Calculated properties

According to GW (G0W0@r²SCAN), GaIn2BNP3 in No. 1 ((010) biaxial strain, ε = +2%) has a calculated smallest direct gap of 0.671 eV.

At the PBEsol+D3(BJ) level, C2H6Zn in No. 14 (at 2 gigapascals) shows a calculated smallest direct gap of 4.221 eV.

At the evGW0@r²SCAN level, AlGaPAs in No. 25 (at 1.5 gigapascals) shows a calculated smallest direct gap of 2.215 eV.

At the r²SCAN+D3(BJ) level, Ca2MgO3 in Immm shows a calculated smallest direct gap of 5.148 eV.